Computed values

Within r2SCAN+rVV10, Be$_2$Si$_2$Th in I4/mmm is found to have a magnetic moment per atom of 0.00 μ_B/atom.
CNb$_2$Si$_2$Th in P4/mmm was studied in PBE, where its magnetic moment per atom equals 0.00 μ_B/atom.
SrZrO3 in P4mm was studied in r2SCAN, where its magnetic moment per atom equals 0.00 μ_B/atom.
Within r2SCAN, KSn2(PO4)3 in R-3c is found to have a magnetic moment per atom of 0.00 μ_B/atom.
Within r2SCAN, BaNi$_4$P$_4$Sr in P4/mmm is found to have a magnetic moment per atom of 0.00 μ_B/atom.
Cl$_6$I$_2$LiNb in P2/m was studied in r2SCAN+rVV10, where its magnetic moment per atom equals 0.00 μ_B/atom.
As2S3 in P21 was studied in r2SCAN+rVV10, where its magnetic moment per atom equals 0.00 μ_B/atom.
CuNSeTh in P4/nmm was studied in r2SCAN, where its magnetic moment per atom equals 0.00 μ_B/atom.
Within r2SCAN+rVV10, CsPd$_2$RbTe$_4$ in P2/c is found to have a magnetic moment per atom of 0.00 μ_B/atom.
AgAlGeSe$_4$ in I$\bar{4}$ was studied in r2SCAN, where its magnetic moment per atom equals 0.00 μ_B/atom.
Within r2SCAN, Nb2O5 in P1 is found to have a magnetic moment per atom of 0.00 μ_B/atom.
Within r2SCAN, Au$_2$O$_4$Zn in I4$_1$/a is found to have a magnetic moment per atom of 0.00 μ_B/atom.
Within HSE06+D3, AsKSn in R3m is found to have a magnetic moment per atom of 0.00 μ_B/atom.
SeSnTh in P4/nmm was studied in PBEsol, where its magnetic moment per atom equals 0.00 μ_B/atom.
Within PBE, BeNbZn in Imma is found to have a magnetic moment per atom of 0.00 μ_B/atom.
Within HSE06, δ-AlHO$_2$ in Pmn2$_1$ is found to have a magnetic moment per atom of 0.00 μ_B/atom.
PdTe$_2$Ti in P3m1 was studied in r2SCAN+rVV10, where its magnetic moment per atom equals 0.00 μ_B/atom.
CaPRhSi$_2$ in I4mm was studied in r2SCAN, where its magnetic moment per atom equals 0.00 μ_B/atom.
AuBaSi in P6$_3$/mmc was studied in r2SCAN, where its magnetic moment per atom equals 0.00 μ_B/atom.
Within r2SCAN+rVV10, BaAuSF in Cmme is found to have a magnetic moment per atom of 0.00 μ_B/atom.
O$_4$Pb$_2$Ti in Fmm2 was studied in r2SCAN+rVV10, where its magnetic moment per atom equals 0.00 μ_B/atom.
O$_2$SrZn in Pnma was studied in r2SCAN+rVV10, where its magnetic moment per atom equals 0.00 μ_B/atom.
CaGe$_3$Sn$_2$Te$_6$ in Pm was studied in rev-vdW-DF2, where its magnetic moment per atom equals 0.00 μ_B/atom.
AgSb6PTe2 in R-3m was studied in r2SCAN+rVV10, where its magnetic moment per atom equals 0.00 μ_B/atom.
Within r2SCAN, LaMgSn$_2$ in P4/mmm is found to have a magnetic moment per atom of 0.00 μ_B/atom.
Within r2SCAN, Al$_3$Ga$_2$ in P4/mmm is found to have a magnetic moment per atom of 0.00 μ_B/atom.
Within PBEsol, NaV2S4 in C2/m (remark: the magnetic order is undecided) is found to have a magnetic moment per atom of 0.00 μ_B/atom.
Within r2SCAN, AgScS2 in R3m is found to have a magnetic moment per atom of 0.00 μ_B/atom.
Within LDA, LuGe3 in Cmcm is found to have a magnetic moment per atom of 0.00 μ_B/atom.
Within HSE06, Ca$_2$O$_7$P$_2$ in C2/m is found to have a magnetic moment per atom of 0.00 μ_B/atom.
Within r2SCAN, MgN$_2$O$_3$Ta$_2$ in C2/m is found to have a magnetic moment per atom of 0.00 μ_B/atom.
Within r2SCAN, LuRh3H8 in Pm-3m is found to have a magnetic moment per atom of 0.00 μ_B/atom.